Calculated properties

4H-SiC (P63mc) with S on 1.56% of the Si sites (7.6×10²⁰ cm⁻³), periodic array of neutral dopants, site beside 4 C (hexagonal), at the undoped r2SCAN lattice, site symmetry m by r²SCAN (remark: not checked against measurements; another form is close in energy, and other methods may prefer it) -> ⟨dNN⟩ around S 2.003 Å, shortest distance from S to an atom in its first coordination shell 1.791 Å, longest bond length around S 2.608 Å, S offset from the regular lattice position 0.60 Å, mean radius R1 of the replaced atom's first coordination shell in the dopant-free host 1.888 Å, average linear lattice expansion if the cell were free to relax 0.065 %